First-principles data

monoclinic AlIn$_{2}$PAs$_{2}$ [Cm, monoclinic]; PET-OMAD-S (machine-learned potential); formation energy per atom: -0.29 eV atom⁻¹
cubic Co$_{4}$MoHf [F$\bar{4}$3m, cubic]; LDA (remark: doubtful: it includes the strain energy of another functional's geometry); formation energy per atom: -0.23 eV atom⁻¹
rhombohedral Cr$_{2}$Ta$_{3}$ [R$\bar{3}$m, rhombohedral]; PET-OMat-S (machine-learned potential); formation energy per atom: 0.02 eV atom⁻¹
cubic BiHgSrNa [F$\bar{4}$3m, cubic]; PBEsol; formation energy per atom: -0.62 eV atom⁻¹